Ta₄Mo (space group I4/mmm) by r²SCAN -> states at the Fermi level 1.08 per eV per atom
PdAu₂O₄ (space group P4/ncc) by r²SCAN -> states at the Fermi level 0.096 per eV per atom